{"compound": "initially clean TiN(100) with 22.4 H atoms added per nm²", "system": "recoil ejection of NH3 from the surface, 0.71 nm² cell, 0 K, initial velocity along the outward normal given to the whole NH3 unit, which is anchored by 1 N-Ti bond and whose N sits 0.64 Å below the top atom", "method": "r2SCAN molecular dynamics", "remark": "not checked against measurements", "outward E_kin of NH3 after escape (estimate for 1.227 eV recoil) [eV]": 0.07, "outward E_kin of NH3 after escape (estimate for 1.911 eV recoil) [eV]": 0.74}
{"compound": "amorphous In-Ga-Zn oxide (In:Ga:Zn = 1:2:1)", "system": "O atom (bonded to 3 Ga; 2.62 Å from the defect) at an O vacancy (charge +2; the missing O was bonded to 1 In, 1 Ga and 1 Zn; nearest metals Zn at 2.5 Å, In at 2.8 Å, Ga at 2.9 Å, Ga at 3.2 Å and Zn at 3.3 Å)", "method": "LAK on r2SCAN geometries", "remark": "such values missed their lab check; a learned potential made the glass; the sign means little, as η is near 1", "¹⁷O quadrupolar coupling constant C_Q [MHz]": 5.33}
{"compound": "As2Se3 glass", "system": "one NH3 molecule, lowest-energy solute site in one amorphous cell, centred 2.76 Å from the nearest atom of the solute-free host, minimum solute–host separation r(N–As) = 2.42 Å", "method": "PBE0-D3(BJ) on r2SCAN+rVV10 geometries", "remark": "not checked against measurements; a learned potential made the glass", "ΔE_sol (free gas → dissolved state, negative if exothermic) [eV]": -0.79}
{"compound": "reconstructed β-Si3N4(0001) surface, free of adsorbates", "system": "one impact of a neutral 50 eV Ar atom, incidence 0° from the normal, target 0.1 Å from the outermost atom, N, straight path 0.10 Å from N at the top and 1.47 Å from Si located 0.6 Å below the top, T_slab = 0 K, at the projectile's maximum-force instant", "method": "HSE06 on r2SCAN geometries", "remark": "not checked against measurements; one trajectory, not a mean", "potential energy with respect to the substrate at rest and the projectile at infinite separation [eV]": 17.56}
{"compound": "tetragonal (P42/nmc) HfO2 with La on 3.12% of the cation sites and V on 3.12% of the cation sites", "system": "stress-free, one quasi-random Hf30LaVO64 cell", "method": "GGA-PBEsol", "remark": "not checked against measurements; the tetragonal cell is distorted, and is tetragonal only on average", "calculated band gap (counting any defect levels) [eV]": 2.37}
{"compound": "4H-silicon carbide", "system": "(P_C–Cl_C) defect complex, lowest formation energy configuration for each q", "method": "HSE", "remark": "the pair may not be bound; its two charges lie on unlike sites or axes; not checked against measurements", "ε(+1/0) − E_VBM at ΔV/V = -1.5% (hydrostatic) [eV]": 2.470, "ε(+1/0) − E_VBM at ΔV/V = +1.5% (hydrostatic) [eV]": 2.428, "CTL (+1/0) referenced to the valence band edge, -2% in-plane biaxial strain on (001) [eV]": 2.473, "CTL (+1/0) referenced to the valence band edge, +2% in-plane biaxial strain on (001) [eV]": 2.252, "defect level E(+1/0) − Ev in the most stable orientation, uniaxially stressed along [100] to -1% strain [eV]": 2.389, "defect level E(+1/0) − Ev in the most stable orientation, uniaxially stressed along [100] to +1% strain [eV]": 2.407}
{"compound": "amorphous In-Ga-Zn oxide (In:Ga:Zn = 1:3:2)", "system": "H atom (neighbours In at 1.88 Å (which has 5 O), In at 1.95 Å (4 O); nearest O at 2.84 and 2.85 Å) at an O vacancy holding one H (charge +1; as H on metal; the missing O was bonded to 2 In and 1 Ga; nearest metals In at 1.9 Å, In at 2.1 Å, Ga at 2.8 Å, Zn at 3.3 Å and Ga at 3.4 Å)", "method": "r²SCAN", "remark": "such values missed their lab check, which had only other elements; a learned potential made the glass", "quadrupolar coupling C_Q(²H) [MHz]": 0.064, "quadrupole asymmetry parameter η": 0.15}
{"compound": "gas-phase ion-pair formation e⁻ + IrCp(NCMe) → IrCp⁻ + MeCN⁺ + e⁻", "system": "NCMe: acetonitrile", "method": "r2SCAN-D4//ωB97X-D3(BJ)", "remark": "not checked against measurements", "thermodynamic threshold (T = 0 K) [eV]": 13.67}
{"compound": "HfCl4(g) + 3 SiH3N(CH3)2(g) → HfSi(s) + 3 HN(CH3)2(g) + 2 SiCl2(g) + 3 H2(g)", "method": "RPBE//rev-vdW-DF2", "remark": "this method missed its lab check, putting depositions too far uphill", "reaction energy without zero-point or thermal corrections [eV]": 4.00, "reaction Gibbs energy at 200 °C with all gaseous species at partial pressures of 1 bar [eV]": 1.62, "reaction Gibbs energy at 300 °C with all gaseous species at partial pressures of 1 bar [eV]": 1.13, "reaction Gibbs energy at 400 °C with all gaseous species at partial pressures of 1 bar [eV]": 0.64}
{"compound": "tetragonal polymorph of ZrO2 (P42/nmc)", "system": "epitaxially strained to the (011) plane of the polar phase at -2% biaxial strain, in its own lowest-energy orientation", "method": "DFT-LDA", "remark": "the same calculation in r2SCAN+rVV10 missed its lab check", "relative energy (polar Pca2_1 film = 0) [meV per formula unit]": -8.8}
{"compound": "the aqueous cleavage of the Si-Ge bond of Si(SiH3)2(OH)-GeH3 (a cluster model of SiGe) by OH⁻", "system": "3 further explicit waters, etchant at 1 mol/L, associative path", "method": "ωB97M-V/C-PCM//B3LYP-D4", "remark": "this method missed its lab check", "ΔG(separated reactants → reactant complex) at 25 °C [kJ mol⁻¹]": -20.2, "relative Gibbs energy of TS1 (Si-O bond forming and H transfer, 25 °C, separated reactants taken as zero) [kJ mol⁻¹]": 30.9, "ΔG of the first intermediate (adduct) vs. separated reactants at 25 °C [kJ mol⁻¹]": -8.3, "Gibbs free energy change at 25 °C from the separated reactants to the second intermediate, with the bond broken and a new group bonded to the central atom [kJ mol⁻¹]": -32.1, "ΔG‡ for H transfer via TS3 measured from the separated reactants at 25 °C [kJ mol⁻¹]": -12.1, "free energy of the product complex with respect to the isolated reactants at 25 °C [kJ mol⁻¹]": -82.1}
{"compound": "the reaction Rh(CH2CHCH2)(CO)2* + O* → Rh(CH2CHCH)(CO)2* + OH* on Rh(111)", "method": "harmonic transition-state theory on rev-vdW-DF2", "remark": "this method missed its lab check on barriers; a ligand is bound by another atom than usual", "common logarithm of the rate constant of the back reaction in s⁻¹ per site, at 300 °C and unit coverages": 2.2}
{"compound": "diamond cubic silicon", "space_group": "Fd-3m, cubic", "system": "(Te_Si–Bi_Si) defect complex, total magnetic moment 0 μB for q = +1 and 1 μB for q = 0", "method": "r2SCAN + one-dimensional multiphonon theory with HSE06 coupling", "remark": "it has rearranged away from the named sites; depends on the cell's size; from an extrapolated curve; near or past the s-wave limit, so it only shows fast capture; such values missed their lab check badly, and real capture can be far faster", "electron-capture cross section of the +1 charge state at 300 K, direct multiphonon process [cm²]": 3e-13}
{"compound": "a free-standing (100) film of 8 cation layers cut from rock salt (Fm-3m) ZnO", "system": "2×2 cell, with 4 H2O taken up on each face per 36 Å² cell", "method": "r2SCAN+rVV10", "remark": "not checked against measurements", "average Bader charge per cation in cation layer 1 from each surface, both sides averaged [e]": 1.34, "average Bader charge per cation in cation layer 2 from each surface, both sides averaged [e]": 1.32, "average Bader charge per cation in cation layer 3 from each surface, both sides averaged [e]": 1.32, "average Bader charge per cation in cation layer 4 from each surface, both sides averaged [e]": 1.32}
{"compound": "a bilayer of α-In2Se3-type In2Te3 (fourfold side down) on α-In2Se3-type In2Te3 (fourfold side up) sliding from AcBbA BcCaB to AcBbA CaAbC stacking", "system": "sites lettered from the bottom, anions in capitals", "method": "DFT-LDA", "remark": "not checked against measurements; a layer's own planes slip at some shifts, so it may keep its form only by symmetry", "shear domain-wall energy per unit length in the FK model [eV/nm]": 0.674, "tensile domain-wall energy per unit length in the FK model [eV/nm]": 1.268, "FK-model width of a tensile domain boundary [nm]": 5.46}
{"compound": "bare Co(0001) slab", "system": "N atom (bonded to 3 Co of the surface) of adsorbed atomic N, θ = 1.19 nm⁻²", "method": "RPBE ΔSCF on r2SCAN+rVV10 geometries", "remark": "not checked against measurements", "EB(N 1s) + Φ(adsorbate-free surface) − EB(N 1s of N bonded to 3 H in gas-phase NH3) [eV]": -4.22}
{"compound": "gaseous GaMe2(OtBu)", "system": "name: (tert-butoxo)dimethylgallium", "method": "binary-encounter-Bethe (BEB) theory on G0W0 levels//ωB97X-D3(BJ)", "remark": "not checked against measurements", "E(σ_max) for electron-impact ionization [eV]": 76}
{"compound": "wurtzite beryllium oxide", "system": "Li_Be defect, total magnetic moment 2 μB for q = +1 and 1 μB for q = 0", "method": "HISS + one-dimensional multiphonon theory with HSE06 coupling", "remark": "such values missed their lab check badly, and real capture can be far faster", "hole trapping cross-section at 300 K, direct multiphonon mechanism, trap charge 0 before capture [cm²]": 5.5e-17}
{"compound": "HfZrO4 (HZO)", "space_group": "Pc, monoclinic", "system": "(H_i–Sc_Hf) defect complex, polar orthorhombic phase, Hf and Zr in alternate (001) planes, charge -1, spin 1/2, about C1 symmetry, nucleus: Zr with 7 O at 2.05 to 2.25 Å, 3.54 Å from the atom with the most spin", "method": "PBEsol on HSE06 geometries", "remark": "not checked against measurements; this charge is never the stable one", "quadrupolar coupling constant of ⁹¹Zr [MHz]": -21.5}
{"compound": "a-In–Ga–Zn–O with cation ratio In:Ga:Zn = 3:2:1", "system": "In atom (bonded to 6 O; 3.56 Å from the defect) at interstitial H (charge +1; as a hydroxyl; nearest metals In at 2.4 Å, In at 2.6 Å, Ga at 3.0 Å, In at 3.1 Å and In at 3.3 Å)", "method": "HSE06 on r2SCAN geometries", "remark": "such values missed their lab check, which had only other elements; a learned potential made the glass", "¹¹⁵In nuclear quadrupole coupling constant (C_Q) [MHz]": -218}
{"compound": "hydroxylated α-cristobalite SiO2(101) (single silanols, 4.9 OH/nm²)", "system": "band of the Si-O stretch of OH bonded to Si (mixed with the motion of the slab's own bonds; the lower in wavenumber of 2 such; one mode per cell) at the reacting site after the step O-SiMe3* + HfCl4 → O-HfCl3* + SiMe3Cl (earlier: SiMe3(NMe2) binds at O-H and loses NMe2 as HNMe2), cell area 1.6 nm²", "method": "r2SCAN+rVV10", "remark": "the product may have lower forms", "average length of the stretching bonds [angstrom]": 1.634, "k∥ (Cartesian, interatomic, along the bond) [eV/Å²]": 25.3, "portion of the band attributable to the stated motion [%]": 72}
{"compound": "amorphous GeSe2", "system": "one Ne atom, at one cell's lowest site, centred 3.64 Å from the nearest atom of the undisturbed glass, closest contact Ne to Se 3.65 Å", "method": "PBE0-D3(BJ) on r2SCAN+rVV10 geometries", "remark": "not checked against measurements; a learned potential made the glass", "ΔE_sol (free gas → dissolved state, negative if exothermic) [eV]": -0.08}
{"compound": "a-InZnO (In:Zn = 5:1)", "system": "O atom (bonded to 4 In; 2.98 Å from the defect) at interstitial H (charge -1; as a hydroxyl; nearest metals Zn at 2.4 Å, In at 2.6 Å, In at 2.9 Å, In at 3.0 Å and In at 3.0 Å)", "method": "r²SCAN", "remark": "such values missed their lab check; a learned potential made the glass; the structure isn't a minimum in HSE06; it may ionize in a larger cell; metals trap two of the electrons, and in HSE06 such forms are almost never as stable as charge +1; includes a lasting rearrangement of the glass", "¹⁷O quadrupolar coupling constant C_Q [MHz]": -1.37, "quadrupole asymmetry parameter η": 0.46}
{"compound": "a-In–Ga–Zn–O with cation ratio In:Ga:Zn = 5:1:6", "system": "O atom (bonded to 1 In and 3 Zn; 3.08 Å from the defect) at an O vacancy (charge +2; the missing O was bonded to 2 In and 2 Zn; nearest metals Zn at 2.1 Å, In at 2.2 Å, In at 2.3 Å, Zn at 2.4 Å and Zn at 3.2 Å)", "method": "r²SCAN", "remark": "such values missed their lab check; a learned potential made the glass; the sign means little, as η is near 1", "¹⁷O quadrupolar coupling constant C_Q [MHz]": -1.64, "quadrupole asymmetry parameter η": 1}
{"compound": "gaseous PH2Br", "system": "name: bromophosphine", "method": "binary-encounter-Bethe (BEB) theory on G0W0 levels//ωB97X-D3(BJ)", "remark": "not checked against measurements", "total electron impact ionisation cross-section at 12 eV [Å²]": 0.517, "total electron impact ionisation cross-section at 15 eV [Å²]": 1.93, "total electron impact ionisation cross-section at 20 eV [Å²]": 4.24, "total electron impact ionisation cross-section at 30 eV [Å²]": 7.08, "total electron impact ionisation cross-section at 50 eV [Å²]": 8.84, "total electron impact ionisation cross-section at 70 eV [Å²]": 8.87}
{"compound": "diffusion of the interstitial H along the coherent interface of C54 TiSi2(001) with O-terminated α-quartz SiO2(0001)", "system": "1 surface cells matched to 1, twisted by 0.1°, SiO2 under -2.9% and -3.4% strain, shortest axis taken as a and longest as c", "method": "RPBE", "remark": "the same calculation in r2SCAN missed its lab check; an idealized interface", "E_segr vs the same defect in bulk TiSi2 (<0 = bound) [eV]": -0.52}
{"compound": "aqueous cleavage of the Si-N bond of SiCl(OH)2-NHSiH3 (a cluster model of nitride with leftover Cl) by OH⁻ with N(CH3)4⁺", "system": "extra explicit H2O: 3, etchant: 1 mol/L, preassociated, mechanism: associative", "method": "LC-ωPBE-D3(BJ)/SMD//B3LYP-D4", "remark": "this method missed its lab check; the change with temperature is unreliable; ωB97M-V's Si-N barriers are far below those from measured etch rates", "decadic logarithm of the Eyring–Polanyi rate per bond in s⁻¹ at 80 °C with the pre-formed etchant complex at 1 mol dm⁻³": 2.4}
{"compound": "polar orthorhombic (Pca21) HfO2 with Lu on 6.25% of the cation sites and compensating vacancies on 1.56% of the O sites", "system": "(001) film at +2% biaxial strain, one quasi-random Hf30Lu2O63 cell", "method": "HSE06 on r2SCAN+rVV10 geometries", "remark": "not checked against measurements", "calculated band gap (counting any defect levels) [eV]": 4.97}
{"compound": "Zn on Hf's site near the interface of amorphous HfO2 on amorphous InGa3Zn2O8", "system": "5.6 Å into the amorphous HfO2 from interface 2, at a site bonded to 7 O", "method": "HSE", "remark": "one site in one model", "total spin magnetization in charge state 0 [μ_B]": 0.00, "shortest bond length of the Zn atom, to O, charge state 0 [angstrom]": 1.918, "IAO partial charge on Zn (charge state 0) [e]": 1.52}
{"compound": "the gas-phase dissociative ionization e⁻ + Fe(CO)4(N2) → Fe(CO)4 + N2⁺ + 2 e⁻", "method": "r2SCAN-D4//ωB97X-D3(BJ)", "remark": "the double hybrid and the other functionals disagree; a ground state's spin is unsure", "thermodynamic threshold (T = 0 K) [eV]": 16.27}
{"compound": "ferroelectric orthorhombic (Pca2_1) Hf0.5Zr0.5O2(001) sandwiched between short-circuited Si-terminated CoSi2(001) electrodes", "system": "8 cation planes thick, ordered alloy, fluorite-type CoSi2 strained to fit the film, abrupt single-domain model, polarization counted from cubic fluorite, with 1/2 H added for each outermost cation at its top interface", "method": "PBEsol on r2SCAN+rVV10 geometries", "remark": "not checked against measurements; the electrode is strained by up to 5.1%; such voltages were far off in lab checks, mostly with the wrong sign", "built-in voltage Vbi (top minus bottom electron barrier, D = 0) [V]": -0.28}
{"compound": "Mn segregated at the fcc Ir Σ5 (310)[001] symmetric tilt GB", "system": "substitutional (Ir replaced), solute loading 4.28 atoms per nm²", "method": "GGA-PBEsol", "remark": "the solute changed the boundary's structure", "Mn solute magnetic moment [μ_B]": 3.57}